DFT (r2SCAN) run on S2 Se1 Zn3 (space group Cm) finished: distance from selenium to the closest atom in its first coordination shell = 2.417 Å, longest Se–neighbour distance in the first coordination sphere = 2.447 Å
PBE+D3(BJ) run on Bi1 S1 Sb3 Se2 Te3 (space group Cm) finished: distance from selenium to the closest atom in its first coordination shell = 2.750 Å, longest Se–neighbour distance in the first coordination sphere = 2.883 Å
DFT (PBEsol) run on Ga6Se7 (gallium selenide) (space group P21/m), (001) in-plane biaxial strain of +1.5% (remark: doubtful) finished: distance from selenium to the closest atom in its first coordination shell = 2.471 Å
DFT (PBEsol) run on Cd3 Mg3 S4 Se2 (space group Cm) finished: distance from selenium to the closest atom in its first coordination shell = 2.700 Å, longest Se–neighbour distance in the first coordination sphere = 2.783 Å
DFT (PBEsol) run on Ge1 Se2 Sn1 (space group Pm) finished: distance from selenium to the closest atom in its first coordination shell = 2.619 Å, longest Se–neighbour distance in the first coordination sphere = 3.246 Å
DFT (PBE) run on FeCr2S2Se2 (space group C2/m) finished: distance from selenium to the closest atom in its first coordination shell = 2.473 Å, longest Se–neighbour distance in the first coordination sphere = 2.539 Å
DFT (PBEsol) run on Pb5SnS4Se2 (space group P1), +1% biaxial strain in the (001) plane, other dimensions held (remark: doubtful: the k-mesh, or the interpolation on it, may be too coarse) finished: distance from selenium to the closest atom in its first coordination shell = 2.992 Å, longest Se–neighbour distance in the first coordination sphere = 3.112 Å
DFT (PBEsol) run on PbCd6HgSe8 (lead cadmium mercury selenide) (space group Pm) finished: distance from selenium to the closest atom in its first coordination shell = 2.626 Å, longest Se–neighbour distance in the first coordination sphere = 2.880 Å
PBE+D3(BJ) run on Bi1 Sb1 Se1 Te2 (space group Cm) finished: distance from selenium to the closest atom in its first coordination shell = 2.847 Å, longest Se–neighbour distance in the first coordination sphere = 3.102 Å
DFT (PBEsol) run on Pb5Se3Te2 (space group C2/m) finished: distance from selenium to the closest atom in its first coordination shell = 3.038 Å, longest Se–neighbour distance in the first coordination sphere = 3.101 Å
DFT (PBEsol) run on As1 S1 Se2 Tl3 (space group Cm) finished: distance from selenium to the closest atom in its first coordination shell = 2.427 Å, longest Se–neighbour distance in the first coordination sphere = 2.427 Å
PBE+D3(BJ) run on TeSe11 (space group C2) finished: distance from selenium to the closest atom in its first coordination shell = 2.438 Å, longest Se–neighbour distance in the first coordination sphere = 2.630 Å
DFT (PBE) run on Fe1 K1 S1 Se1 (space group Cc) (remark: not the ground state) finished: distance from selenium to the closest atom in its first coordination shell = 2.327 Å, longest Se–neighbour distance in the first coordination sphere = 2.340 Å
PBE+D3(BJ) run on Pt3 S2 Se6 Ta1 (space group Pm) finished: distance from selenium to the closest atom in its first coordination shell = 2.476 Å, longest Se–neighbour distance in the first coordination sphere = 3.115 Å
DFT (PBEsol) run on PtPdSe4 (platinum palladium selenide) (space group P21/c) finished: distance from selenium to the closest atom in its first coordination shell = 2.399 Å, longest Se–neighbour distance in the first coordination sphere = 2.443 Å
PBE+D3(BJ) run on S4 Se2 Sn3 (space group Cm) finished: distance from selenium to the closest atom in its first coordination shell = 2.688 Å, longest Se–neighbour distance in the first coordination sphere = 2.711 Å